Formula & Space group & Case & Functional & Remark & Valence band maximum below the vacuum level [eV] \\
\hline
disilicon dinitride oxide & - & (110)-oriented film, about 9 Å thick, with Sb for the outermost N & GGA-PBEsol & - & 4.98 \\
V$_2$ZrO$_6$H$_2$ & P$\bar{3}$m1 & 2D slab, 1 layer & LAK & - & 8.09 \\
AlInP$_2$ & - & (11$\bar{2}$0)-oriented film, about 8 Å thick ({110} on the underlying cubic axes), with Sb for the outermost P & r²SCAN & - & 5.39 \\
BiSnSbTe$_4$ & R3m & 2D slab, 2 layers & rev-vdW-DF2 & doubtful & 5.03 \\